Formula  Symmetry  Case  Method  Remark  Result
surface reaction WBr5* + H* → WBr4* + HBr* on the Si-terminated (112) surface of tetragonal WSi2  -  -  rev-vdW-DF2  -  d(W–Br) at the transition state for the bond being cleaved 4.39 angstrom; Br···H distance in the TS geometry (bond making) 1.65 angstrom; imaginary frequency of the transition state (magnitude, rigid slab) 424 1/cm; net adsorbate charge at the transition state from Bader analysis -1.08 e; zero-point energy contribution to the forward activation barrier -0.12 eV
amorphous In-Zn oxide (In:Zn = 2:1)  -  O atom (bonded to 4 In; 3.21 Å from the defect) at an O vacancy (charge 0; the missing O was bonded to 3 In; nearest metals In at 1.7 Å, In at 1.8 Å, In at 2.8 Å, In at 3.3 Å and In at 3.7 Å)  HSE06 on r2SCAN geometries  such values missed their lab check; a learned potential made the glass; the sign means little, as η is near 1  C_Q (e²qQ/h) of ¹⁷O -2.10 MHz
bare Cu(111)  -  tricarbonyl(2,3-dimethylbutadiene)ruthenium adsorbed on a full inhibitor layer of ethanol (bound by EtOH → C2H5O* + ½ H2; 4.7 per nm²), 1.48 nm² cell  r2SCAN+rVV10  -  shortest distance from the molecule's C to an inhibitor's H 2.66 angstrom; elevation of the precursor's Ru above the highest non-hydrogen atom of the undisturbed layer 3.3 angstrom; sum of the Bader net atomic charges over the adsorbed molecule -0.02 e
an O vacancy in amorphous Ga-Zn oxide (Ga:Zn = 1:2)  -  156-atom sample no. 6, Fermi level at the conduction band minimum, against ½O2  DFT-r2SCAN  a learned potential made the glass; not checked against measurements; corrected for the glass's own relaxation  formation energy of the energetically most favourable site, charge 0 2.96 eV
orthorhombic hafnium monosilicide (HfSi)  #62  0.2 atomic percent excess hafnium  r2SCAN + transition-state theory with r2SCAN vibrations  this method missed its lab check on diffusion in compounds; a lower path may exist  local Arrhenius slope at 300 °C, as an activation energy, of the net-transport (not tracer) diffusivity of Hf in the b direction 1.93 eV; log₁₀(D_b / cm² s⁻¹) for net Hf transport at 100 °C (non-tracer) -31.9; log₁₀(D_b / cm² s⁻¹) for net Hf transport at 300 °C (non-tracer) -22.7; log₁₀(D_b / cm² s⁻¹) for net Hf transport at 400 °C (non-tracer) -20.2; pre-exponential factor of the net-transport (non-tracer) diffusion coefficient of Hf along the b axis 2e-06 cm²/s; activation volume for net-transport (non-tracer) diffusion of Hf along the b axis 0.23 atomic volumes
CH3C(O)CHC(CH2)O on Si/Rh(111) at an Si precoverage of 15.9 atoms/nm²  -  surface cell area 1.57 nm²  RPBE//rev-vdW-DF2  the same calculation in rev-vdW-DF2 missed its lab check on clean surfaces; the clean surface's cell may differ in width  shift in adsorption energy vs. the clean surface (positive if weaker) -0.16 eV
aqueous-phase reaction of HF with the cyclic silicon nitride cluster Si(NH2)2NH(SiH2NH)2 that breaks the Si–N bond of Si(NH2)2-NH  -  microsolvated by 3 extra waters, 1 mol/L etchant, associative route  r2SCAN-D4/SMD//B3LYP-D4  this method missed its lab check; the change with temperature is unreliable; probably overstates the barrier, as another protonated group would leave first; ωB97M-V's Si-N barriers are far below those from measured etch rates  log10 of the reaction rate per bond in 1/s from the Eyring equation at 80 °C with 1 M etchant 7.4
Si0.5Ge0.5(100)-2×1 with 1 ML of H (one on every dimer atom)  -  O atom (in C5H9O2; bonded to H and C; donating an H bond to O) of reacted acetylacetone (enol) (turned into C5H9O2 (with H from the slab, on Si)), 0.82 nm⁻² coverage  HSE06 ΔSCF on r2SCAN+rVV10 geometries  not checked against measurements; one random arrangement of the alloy; other products may be lower  core-level O 1s binding-energy shift (relative to O bonded to H and C in gaseous Hacac) -1.34 eV